WMoSSe3 in P3m1, +2% strain along [11-20], no Poisson relaxation by PBE+D3(BJ) => hole mass (harmonic mean over directions) 0.795 m_e, energy relative to the unstrained cell 4.563 meV/atom, uniaxial stress, positive in tension 3.814 GPa
Cd3Zn3S5Se in Cm, +1% biaxial strain in the (001) plane, other dimensions held by optB88-vdW => hole mass (harmonic mean over directions) 0.353 m_e
HfSi5C6 in P3m1 by DFT (PBEsol) => hole mass (harmonic mean over directions) 0.800 m_e
zinc metasilicate in Imm2, uniaxially strained by +2.4% along [100] by DFT (PBE) => hole mass (harmonic mean over directions) 0.978 m_e